compound & space group & method & remark & EuPt2–EuIr2 mixing energy (Fd-3m endmembers as reference) [meV/atom] \\
\hline
Eu2Ir3Pt & R-3m, #166 & mBEEF & doubtful: it includes the strain energy of another functional's geometry & 4.741 \\